[HSE06] double perovskite LiLa₂TaO₆: formation energy = -3.23 eV/atom
[PBEsol] Na₉Ba₄O in R3: formation energy = -0.36 eV/atom
[r2SCAN+U] FeWO₄ in Pc (remark: the magnetic order is undecided): magnetic moment = 0.67 μB/atom
[r2SCAN] LiYSe₂ in R3̄m: volume = 23.2 Å³/atom
[r2SCAN+rVV10] KU₂Se₆ in Immm (remark: the magnetic order is undecided): magnetic moment = 0.46 μB/atom
[PBE] LaAuGe in F-43m: density = 8.56 g/cm³, energy above competing phases = 161 meV/atom, cohesive energy = 4.40 eV/atom, states at Fermi level = 0.004 per eV per atom
[r2SCAN] CsLiPbTe₂ in I4̄m2: density = 4.96 g/cm³, cohesive energy = 2.82 eV/atom
[r2SCAN] L21 LuAu₂In: shear modulus = 23 GPa, Young's modulus = 65 GPa
[r2SCAN+rVV10] PaUO5 in Ima2: formation energy = -3.67 eV/atom
[r2SCAN+rVV10] Mn₃Cr₃Se₈ in R3̄m: magnetic moment = 1.64 μB/atom
[r2SCAN] Gd₂AlSi₂ in Immm (remark: the magnetic order is undecided): magnetic moment = 2.93 μB/atom
[PBE] Na₁₃Zn₄As₃ in P3m1: density = 2.61 g/cm³, energy above competing phases = 28 meV/atom, cohesive energy = 1.61 eV/atom, states at Fermi level = 0.17 per eV per atom
[the RPA on formation and cohesion (on PBEsol's orbitals)] rock-salt ScAs in Fm3̄m (remark: from grey As): formation energy by the RPA = -1.47 eV per atom [lab value: formation enthalpy -65.2 kcal/mol (NaCl structure)]
[r2SCAN] NaLa₂TaO₆ in I4/m: formation energy = -3.27 eV/atom
[PBE] MgMnCl₆ in R3̄: density = 2.70 g/cm³, energy above competing phases = 100 meV/atom, cohesive energy = 2.91 eV/atom
[PBE] PbSe in R3m: density = 6.47 g/cm³, energy above competing phases = 98 meV/atom, cohesive energy = 3.25 eV/atom [lab value: PbSe (Fm-3m): cohesive energy 523 kJ/mol (heats of formation); PbSe (cubic, Fm-3m): density 8.15 g/cm³]